DFT results

1. MnP-type NiSi (space group Pnma), (1 0 0) slab, t_film = 5.1 Å: PBEsol density of states N(E) averaged over approximately E_F ± 0.2 eV 0.763 states/eV per atom
2. Ni2B (space group I4/mcm), neutral B monovacancy, supercell of 24 atoms, under nickel-rich conditions: PET-OMat-S (machine-learned potential) E_f 0.23 eV
3. half-Heusler YPtSb, Ge on the Sb site, doped with 12.5% germanium: r2SCAN lattice parameter a 6.566 angstrom, average of the 4 shortest interatomic distances from the doping site 2.804 angstrom, atomic volume change ΔΩ/Ω_0 -0.856 %
4. CoNi2Si6 (space group Immm): SevenNet-0 (machine-learned potential) atomic volume 13.2 Å3/atom
5. Cd2Zn3O5 (space group R3m), Mg substituting for Zn (site 1 of 3), 1 in 9: PBEsol (remark: doubtful: it includes the strain energy of another functional's geometry) substitution energy -2.44 eV
6. MnS (space group R-3m), neutral S monovacancy, 28-atom simulation cell: r2SCAN total magnetization of the cell 0.000 μB, maximum spin magnetic moment on a single atom 4.287 μB
7. SnGe3 (space group P63mc), neutral Sn interstitial, 32-atom cell: PBE maximum host-atom displacement Δr_max 2.577 angstrom
8. LuGaO3 (space group R3c): PBEsol CBM effective mass 0.37 m_e
9. Cd2Sn3O8 (space group C2/m): PBE atomic volume 14.3 Å3/atom
10. InAlO3 (space group Cm): PW91 formation energy -2.17 eV atom⁻¹
11. WCrGe2Si2 (space group Amm2): PBE (remark: doubtful) density of states N(E) averaged over approximately E_F ± 0.2 eV 0.172 states/eV per atom
12. ordered Hf0.4Ti0.6N (space group I4/mmm), O on the N site (next to 1 Hf and 5 Ti), doped with 10% oxygen: PBEsol density of states N(E) averaged over approximately E_F ± 0.4 eV 0.395 states/eV per atom
13. GaN, (10-10) slab, t_film = 5.6 Å: PBE IP 5.71 eV; vs measured: GaN (P63mc): ionisation energy = 7.5 eV (p-type; sum of electron affinity and band gap)
14. MgIn2HfO6 (space group P-3m1), (11-20) slab, t_film = 7.0 Å: HSE06@PBE CBM depth below vacuum 3.68 eV
15. ordered Hf0.5Zr0.5 (space group P-6m2): PBEsol atomic volume 22.0 Å3/atom
16. ordered InTe0.5Se0.5 (space group R3m), 2D sheet, 3L: r²SCAN+D4 (remark: doubtful) IP 5.03 eV